Calculated properties

RbFe3Te3 [P21/m] / r²SCAN / compression modulus: 23 GPa
Sn5TeS4 [Cmc21] / r²SCAN / density: 5.11 g cm⁻³ / energy relative to the most stable decomposition products: 33 meV/atom / cohesive energy E_c: 3.45 eV atom⁻¹
Sr4Mg2B3C9O15N9 [R3] / HSE / atomic volume: 10.8 Å3/atom
SnCu5Th [Pnma, orthorhombic] / r²SCAN+rVV10 / maximum directional plasma frequency ω_p,max: 2.45 eV / plasma frequency spread Δω_p (max − min): 0.86 eV
K3SbSeS3 [R3c, rhombohedral] / r²SCAN+rVV10 / magnetization M: 0.00 Bohr magnetons per atom
PtRh3O7 [P-1] / r²SCAN / density: 8.68 g cm⁻³ / energy relative to the most stable decomposition products: 75 meV/atom / cohesive energy E_c: 4.61 eV atom⁻¹
Ir3Ti4 [I4/mmm, tetragonal] / r²SCAN / compression modulus: 213 GPa
WPt2 [Immm], spin-orbit: if heavy / the Boltzmann equation for a metal (r²SCAN, scaled by Ziman's formula, with PBEsol's spin-orbit correction) / electrical resistivity due to phonon scattering at 77 K in the Ziman approximation, using r2SCAN with any correction for spin-orbit interaction: 3.40 micro-ohm cm
Sn5SiO3 [P21, monoclinic] / r²SCAN / density: 4.94 g cm⁻³ / energy relative to the most stable decomposition products: 95 meV/atom / cohesive energy E_c: 4.50 eV atom⁻¹ / DOS at the Fermi level: 0.00 per eV per atom
MoC [I41md, tetragonal], temperature: 300 / Boltzmann equation in PET-MAD, on a structure that the potential relaxed and DFT didn't (remark: without scattering by electrons; metallic, and in good metals electrons carry most of the heat; the lattice part leaves out scattering by electrons, so may be too high) / average phonon thermal conductivity at 300 K from Boltzmann transport with an ML potential: 69.08 W/m-K / highest principal lattice thermal conductivity at 300 K from the Peierls–Boltzmann equation with a machine-learned force field: 76.81 W/m-K / smallest principal value of the MLIP-based BTE lattice thermal conductivity tensor at 300 K: 53.61 W/m-K / MLIP-based Boltzmann-transport lattice thermal conductivity anisotropy (highest/lowest direction) at 300 K: 1.43 / average isotopically pure lattice thermal conductivity at 300 K (BTE, machine-learning potential): 98.67 W/m-K / lattice thermal conductivity κ_a at 300 K (Boltzmann transport, ML potential): 76.81 W/m-K
NbTi3Zr2CsO13 [P21/m, monoclinic] / HSE / formation energy from the elements: -3.10 eV atom⁻¹
ZnBa3Te2S3 [P63/m, hexagonal] / r²SCAN+rVV10 / atomic volume: 30.5 Å3/atom